Calculated properties

ZrTi5N6 (No. 12) by r²SCAN+DMFT at 600 K with no U on the anions, paramagnetic, from the conductivity under 0.5 eV -> DMFT plasma frequency from the optical conductivity below 0.5 eV 7.06 eV
Mg12S23 (P3) by DFT-HSE06 -> theoretical energy gap 3.55 eV
LaZnSbO (No. 129), carriers: both by HSE06 with spin-orbit coupling where it matters, averaged at 300 K, over all directions -> average hole effective mass (HSE06) 0.34 m0
NiAs-type nickel monotelluride by r²SCAN+rVV10, for the best-conducting or the mean polarisation (remark: above a zero of ε1 at 2.67 eV that is too damped to count) -> Epl of the lowest plasmon mode (best-conducting or average polarization) 5.71 eV
GaAlSb2 (No. 115), gap: HSE06, wavelength: 365, period: 100, width: 30, height: 150 by an index that was given by hand (remark: with an index that was given by hand) -> WGP extinction ratio at 365 nm 53.1 dB, wire-grid polarizer transmittance at 365 nm 59 %, 365 nm refractive index (RI) of the film 3.84, extinction coefficient k of the film at 365 nm 2.60
yttrium titanium oxysulfide (No. 139) by r²SCAN+rVV10 -> magnetic moment per atom 0.00 μB/atom
LiBaTe2 (P4/nmm) by r²SCAN+rVV10 -> highest Drude plasma frequency along any direction 5.26 eV, plasma frequency for light polarized along a 5.26 eV, b-axis plasma frequency 5.26 eV, Fermi velocity (RMS average) 13.65 10⁵ m/s, electron mean free path–resistivity product λρ_0 36.3 10⁻¹⁶ Ω m², ρλ along the best axis 24.3 10⁻¹⁶ Ω m²
2H-AuAlO2 (10-10) by DFT-r2SCAN -> E_surf 1.06 J/m²
InAlP2 (No. 122) by r²SCAN+rVV10 -> shear elastic modulus 42 GPa, tensile modulus 107 GPa
CaNiCo2O6 (111) (No. 62) by r²SCAN+rVV10 -> E_surf 1.65 J/m²
Cs4Te3SeS2 (P1), (1-10) surface by r²SCAN+rVV10 -> E_surf 0.26 J/m²
β-PdBi2 by r²SCAN+rVV10 -> exfoliation energy per unit area 39.4 meV/Å^2, exfoliation energy without dispersion correction 18.9 meV/Å^2